DFT results

Crystal & Case & Functional & Remark & Energy of the initial state relative to the neutral passivated site alone and a free H atom [eV] & Energy of the final state relative to the neutral passivated site alone and a free H atom [eV] \\
\hline
an As dangling bond (backed by two Ga and one Al) near the interface of Al2O3 on As-terminated GaAs(001) & 1.0 Å into the GaAs from interface 2, the lower As-terminated (001) face of GaAs against Al2O3, total charge 0, reaction: among the atoms of As• + HF, a step that breaks As-H and Al-F and forms As-H and Al-F & HSE06 & one path at one site in one model; the dangling bond's spin starts on another atom; an end point may not be fully relaxed; not checked against measurements & -2.96 & -1.87 \\